DFT results

Ge, substitutional Pt dopant, at the measured lattice, charge +1, spin 1/2, about C3v symmetry, nucleus: Ge with 4 Ge at 2.44 to 2.46 Å, 4.05 Å from the atom with the most spin, mean of 3 alike; r2SCAN on HSE06 geometries (remark: sensitive to the k-mesh; rough, as it's sensitive to the k-mesh; the isotropic part lacks core polarization); isotropic ⁷³Ge hyperfine coupling a -22.1 MHz; axial ⁷³Ge hyperfine coupling b (A∥ = a + 2b) -1.93 MHz
hexagonal GeO2, Y substitutional on Ge, charge 0, spin 1/2, about C1 symmetry, nucleus: Ge with 4 O at 1.74 Å, 3.69 Å from the atom with the most spin; HSE06 (remark: a lower, rearranged state exists; the isotropic part lacks core polarization); isotropic ⁷³Ge hyperfine coupling a 0.60 MHz; axial ⁷³Ge hyperfine coupling b (A∥ = a + 2b) -0.05 MHz